Computed values

| formula | space group | system | method | lowest q = 0 optical phonon frequency ν_opt (minus sign if imaginary) [cm⁻¹] |
|---|---|---|---|---|
| gamma''-NbNi3 | I4/mmm | -0.5% uniaxial strain along [110] | DFT-r2SCAN | 180.1 |